DFT results

At the revPBE level, zinc-blende ZnS (space group F-43m) shows a theoretical band gap of 2.35 eV. In experiments on ZnS (F-43m), the band gap is 3.84 eV (β, zincblende).